Computed values

When LiEu2CuSb2 [P-3m1] is calculated with DFT-r2SCAN, the rigidity modulus is 35.1 GPa and the modulus of elasticity in tension is 84 GPa. We ran DFT-r2SCAN on orthorhombic LaNiAl₂ [Cmcm] and found that its rigidity modulus is 45 GPa and its modulus of elasticity in tension is 115 GPa. When monoclinic KTiTaO₅ [C2/m] is calculated with DFT-r2SCAN, the rigidity modulus is 43 GPa and the modulus of elasticity in tension is 109 GPa. When tetragonal TaV₂Re₃ [P4/mmm] (no spin) is calculated with DFT-r2SCAN, the rigidity modulus is 149 GPa and the modulus of elasticity in tension is 383 GPa. We ran DFT-r2SCAN on tetragonal BaPd₂Si₂ [I4/mmm] and found that its rigidity modulus is 28 GPa and its modulus of elasticity in tension is 72 GPa. We ran DFT-r2SCAN on GdInCl6 [R-3] and found that its rigidity modulus is 16 GPa and its modulus of elasticity in tension is 39 GPa. We ran r²SCAN+rVV10 on CaSi2P2F2 [P3m1] and found that its rigidity modulus is 33 GPa and its modulus of elasticity in tension is 80 GPa. When cubic Co₂TiGa [Fm-3m] is calculated with DFT-r2SCAN, the rigidity modulus is 110.4 GPa and the modulus of elasticity in tension is 274 GPa. When orthorhombic ScNiSi [Pnma] is calculated with DFT-PBE, the rigidity modulus is 72 GPa and the modulus of elasticity in tension is 183 GPa. We ran DFT-PBE on orthorhombic Ta₇Nb₃Ir₃Pt₇ [Pmm2] and found that its rigidity modulus is 64.3 GPa and its modulus of elasticity in tension is 177 GPa. We ran DFT-r2SCAN on Ba3Ru2As2F4 [I4/mmm] and found that its rigidity modulus is 36 GPa and its modulus of elasticity in tension is 93 GPa. We ran r²SCAN+rVV10 on monoclinic CsInBiSb [Pc] and found that its rigidity modulus is 7.8 GPa and its modulus of elasticity in tension is 20.7 GPa. When cubic Fe₃Sn [Pm-3m] is calculated with DFT-r2SCAN, the rigidity modulus is 66 GPa and the modulus of elasticity in tension is 171 GPa. As measured, LiF (Fm-3m) has a shear modulus of 45.8 GPa (single crystal, geometric mean [C44(C11-C12)/2]^1/2 from single-crystal stiffnesses) and a Young's modulus of 110 GPa. When hexagonal LiF [P6₃/mmc] is calculated with DFT-r2SCAN, the rigidity modulus is 53 GPa and the modulus of elasticity in tension is 130 GPa. We ran DFT-PBE on hexagonal CeScCSe [P6₃mc] and found that its rigidity modulus is 56 GPa and its modulus of elasticity in tension is 141 GPa. When trigonal Ra₄Ba₂Au₃As₃ [P-3m1] is calculated with r²SCAN+rVV10, the rigidity modulus is 14 GPa and the modulus of elasticity in tension is 37 GPa. When Suzuki-type Na₆CdCl₈ is calculated with DFT-r2SCAN, the rigidity modulus is 14.2 GPa and the modulus of elasticity in tension is 35 GPa. We ran r²SCAN+rVV10 on rhombohedral K₂Na₈O₅ [R-3m] and found that its rigidity modulus is 13 GPa and its modulus of elasticity in tension is 32 GPa. We ran r²SCAN+rVV10 on cubic MgPtTe [F-43m] and found that its rigidity modulus is 29 GPa and its modulus of elasticity in tension is 79 GPa. When hexagonal OsIrB₂ [P-6m2] is calculated with DFT-r2SCAN, the rigidity modulus is 128.4 GPa and the modulus of elasticity in tension is 343 GPa. When CaAl2Si2-type BaMg2As2 [P-3m1] is calculated with DFT-r2SCAN, the rigidity modulus is 37 GPa and the modulus of elasticity in tension is 88 GPa. When KRh2Te2 [I4/mmm] (no spin) is calculated with r²SCAN+rVV10, the rigidity modulus is 21.1 GPa and the modulus of elasticity in tension is 55.2 GPa. When V3GaN [Cmcm] (no spin) is calculated with DFT-r2SCAN, the rigidity modulus is 85.9 GPa and the modulus of elasticity in tension is 226 GPa. We ran DFT-r2SCAN on hexagonal LiLuSi [P-62m] and found that its rigidity modulus is 56.9 GPa and its modulus of elasticity in tension is 134 GPa.